{"compound": "freestanding (100)-oriented Hf₀.₅Zr₀.₅O₂ thin film 4 cation layers thick, cut from the ferroelectric orthorhombic Pca2_1 phase", "system": "spontaneous polarization along c, Hf/Zr/Hf/Zr plane sequence, top and bottom surfaces each with 2 H₂O added per 26 Å²", "method": "LDA on r2SCAN+rVV10 geometries", "remark": "not checked against measurements; sensitive to the arrangement of H", "vacuum level difference between the polar faces (positive minus negative) [eV]": -0.24}
{"compound": "freestanding (001)-oriented HfO₂ thin film 8 cation layers thick, cut from the ferroelectric orthorhombic Pca2_1 phase", "system": "c-axis polarization, 1×2 surface periodicity, positive face gaining and negative face losing 1 O²⁻ per 52 Å²", "method": "PBEsol on r2SCAN+rVV10 geometries", "remark": "not checked against measurements", "vacuum level difference between the polar faces (positive minus negative) [eV]": -0.34}